Formula, System, Method, Remark, Smallest-magnitude principal component of A(²⁷Al) [MHz], Intermediate-magnitude principal component of A(²⁷Al) [MHz], ²⁷Al principal hyperfine constant A_ii (largest in magnitude) [MHz]
2H-AlN, "Al-site Mo, charge +2, spin 1/2, about Cs symmetry, nucleus: Al with 4 N at 1.85 to 1.95 Å, 3.17 Å from the atom with the most spin, mean of 2 alike", HSE06, the isotropic part lacks core polarization, 14.3, 14.8, 19.3